transition-state theory on RPBE with r²SCAN+rVV10's prefactor predicts that a single Ir adatom at a B-type step on Ir(111) with 50% Si in the edge row, at every other site (remark: the same calculation in r2SCAN+rVV10 missed its lab check on barriers; the adatom is metastable, as it's lower once it enters or rearranges the surface; the added element's arrangement is assumed) has a k_hop,down per path (T = 25 °C) of 690 s⁻¹, a k_hop,down per path (T = 100 °C) of 57000 s⁻¹, a k_hop,down per path (T = 250 °C) of 8.6e+06 s⁻¹ and a k_hop,down per path (T = 400 °C) of 1.4e+08 s⁻¹.
LAK ΔSCF on r²SCAN geometries gives an O atom (neighbours Ga at 1.80 Å (which has 4 O), Zn at 1.92 Å (4 O), Zn at 1.93 Å (5 O)) in amorphous gallium-zinc oxide (2:1 Ga:Zn) (quenched structure 2, no defects) (remark: not checked against measurements; a learned potential made the glass) an O 1s core-level binding energy shift relative to the O average in the defect-free film of -0.62 eV.
hybrid DFT (HSE06) gives interstitial Cl in amorphous In-Ga-Zn oxide (In:Ga:Zn = 1:3:2) (at a site where it rests at charge -1 as a chloride ion, with Cl bonded to Zn at 2.37 Å, Ga at 2.60 Å, In at 2.89 Å, Fermi level at the conduction band minimum, against ½Cl2) (remark: a learned potential made the glass; not checked against measurements; one site in one model) a charged-state formation energy (q = -1) of -1.39 eV.
harmonic transition-state theory on optB88-vdW//rev-vdW-DF2 predicts that the dissociation of Si2H6* into SiH3SiH2* and H* on Si-terminated hexagonal MoSi2(10-11) (remark: the same calculation in rev-vdW-DF2 missed its lab check on barriers; the saddle is mainly another motion than the bond's breaking) has a log10 of the rate constant of the forward reaction in s⁻¹ at 200 °C of 9.3, a log10 of the rate constant of the forward reaction in s⁻¹ at 300 °C of 9.7, a log10 of the rate constant of the forward reaction in s⁻¹ at 400 °C of 10.1 and a log10 of the reaction probability per gas-surface collision at 300 °C of -1.4.